## hexagonal La2O3, H_i–H_i center
r2SCAN results
transition level ε(0/2+) measured from the VBM: 2.26 eV
transition level ε(2-/0) measured from the VBM: 2.95 eV